Simulation summary

crystal & symmetry & system & method & remark & result \\
\hline
SrPdAgAs$_{2}$ & P4/nmm, #129 & (100) surface, slab thickness = 8.8 Å & r²SCAN & - & mean distance to the nearest neighbour 2.666 Å; distance between the film's outermost nuclei 7.027 Å; shortest distance between two atoms 2.430 Å \\
Nb$_{2}$Te$_{3}$ & P2$_{1}$/m, #11 & (010) surface, slab thickness = 3.6 Å & r²SCAN & - & mean distance to the nearest neighbour 2.721 Å; distance between the film's outermost nuclei 3.642 Å; shortest distance between two atoms 2.683 Å \\
TaMo$_{2}$ & P4/mmm, #123 & (110) surface, slab thickness = 6.7 Å & r²SCAN & - & mean distance to the nearest neighbour 2.705 Å; distance between the film's outermost nuclei 4.513 Å; shortest distance between two atoms 2.638 Å \\
HfZrS2Se2 & Pm & sheet, 1 layer & r²SCAN+D3(BJ) & - & mean distance to the nearest neighbour 2.591 Å; height between the outermost atoms 3.030 Å; lattice constant a 3.720 Å; lattice constant b 12.87 Å \\
Co2PdSi2 & P4/mbm & (100) surface, 9.9 Å film & r²SCAN & - & mean distance to the nearest neighbour 2.333 Å; distance between the film's outermost nuclei 8.500 Å; shortest distance between two atoms 2.270 Å \\
BaCuGe$_{3}$ & I4mm, #107 & (100) surface, slab thickness = 4.5 Å & r²SCAN & - & mean distance to the nearest neighbour 2.664 Å; distance between the film's outermost nuclei 2.824 Å; shortest distance between two atoms 2.429 Å \\
MgBeSe$_{2}$ & I$\bar{4}$2d, #122 & (110) surface, slab thickness = 4.0 Å & HSE & - & mean distance to the nearest neighbour 2.228 Å; distance between the film's outermost nuclei 2.593 Å; shortest distance between two atoms 2.122 Å \\
VMnFeAl & F$\bar{4}$3m, #216 & (110) surface, slab thickness = 6.0 Å & r²SCAN & doubtful & mean distance to the nearest neighbour 2.459 Å; distance between the film's outermost nuclei 4.545 Å; shortest distance between two atoms 2.425 Å \\
Al5P3As2 & Cm & (010) surface, 5.9 Å film & HSE & - & mean distance to the nearest neighbour 2.361 Å; distance between the film's outermost nuclei 4.448 Å; shortest distance between two atoms 2.317 Å \\
YRuSi & Pnma, #62 & (010) surface, slab thickness = 6.4 Å & r²SCAN & - & mean distance to the nearest neighbour 2.545 Å; distance between the film's outermost nuclei 4.496 Å; shortest distance between two atoms 2.389 Å \\
Ca$_{2}$Au$_{6}$Sb & P$\bar{3}$m1, #164 & (10$\bar{1}$0) surface, slab thickness = 5.5 Å & r²SCAN & - & mean distance to the nearest neighbour 2.770 Å; distance between the film's outermost nuclei 3.564 Å; shortest distance between two atoms 2.680 Å \\
La$_{3}$PtTe$_{2}$ & I4/mmm, #139 & (100) surface, slab thickness = 4.5 Å & r²SCAN & - & mean distance to the nearest neighbour 2.903 Å; distance between the film's outermost nuclei 3.106 Å; shortest distance between two atoms 2.737 Å \\
Zr$_{4}$InGeN$_{2}$ & P$\bar{6}$m2, #187 & (11$\bar{2}$0) surface, slab thickness = 6.5 Å & r²SCAN & - & mean distance to the nearest neighbour 2.332 Å; distance between the film's outermost nuclei 5.303 Å; shortest distance between two atoms 2.071 Å \\
Ca$_{6}$Mg$_{5}$Al & Immm, #71 & (001) surface, slab thickness = 8.2 Å & r²SCAN & - & mean distance to the nearest neighbour 3.300 Å; distance between the film's outermost nuclei 5.654 Å; shortest distance between two atoms 3.273 Å \\
SrLaCuSe$_{3}$ & P2$_{1}$/m, #11 & (010) surface, slab thickness = 10.3 Å & HSE & - & mean distance to the nearest neighbour 2.678 Å; distance between the film's outermost nuclei 10.54 Å; shortest distance between two atoms 2.390 Å \\
In$_{5}$Sn$_{6}$ & C2/m, #12 & (110) surface, slab thickness = 5.4 Å & GGA-PBEsol & - & mean distance to the nearest neighbour 3.071 Å; distance between the film's outermost nuclei 3.204 Å; shortest distance between two atoms 3.044 Å \\